Simulation summary

| compound | case | functional | distance from the Cu center to the ligand's coordinated ring nitrogen [Å] | r_min(Cu–O_water) [Å] | length of the longest copper–water bond [Å] |
|---|---|---|---|---|---|
| aqueous [Cu(C7H6N2)(H2O)5]²⁺ | octahedral, doublet, ligand bound by 1 ring N, protonated at ring N; ligand, in any protonation state: benzimidazole | B3LYP-D4/C-PCM with no outer waters | 1.958 | 2.019 | 2.318 |